[DFT (LDA)] NiAs-type NiBi, (10-10) surface, 3.6-Å-thick slab: surface energy = 1.04 J/m2
[MACE-MPA-0 (machine-learned potential)] CsSrCl3 (space group Cmcm), (110) surface, 8.3 Å film: surface energy = 0.25 J/m2
[PBEsol+D3] KI (space group Pm-3m), (110) surface, 15.4 Å film (remark: doubtful: it includes the strain energy of another functional's geometry): surface energy = 0.26 J/m2; vs expt.: KI (Fm-3m): surface energy = 0.139 J/m² ((001) face, extrapolated to 0 K, cleavage or contact angle)
[DFT (PBE)] AgNiCuAl (space group P4mm), (110) surface, 8.2 Å film (remark: doubtful: it includes the strain energy of another functional's geometry): surface energy = 1.38 J/m2
[SevenNet-l3i5 (machine-learned potential)] monoclinic WMo2 (space group C2/m), (010) surface, 4.4-Å-thick slab: surface energy = 2.53 J/m2
[PBE+D3] monoclinic AlBP2 (space group C2/m), (100) surface, 11.7-Å-thick slab (remark: doubtful: it includes the strain energy of another functional's geometry): surface energy = 0.96 J/m2
[PET-OMAD-S (machine-learned potential)] trigonal VNbN2 (space group P3m1), (11-20) surface, 4.7-Å-thick slab: surface energy = 1.40 J/m2
[revPBE] rocksalt YBi (space group Fm-3m), (001) surface, 12.7-Å-thick slab (remark: doubtful: it includes the strain energy of another functional's geometry): surface energy = 0.40 J/m2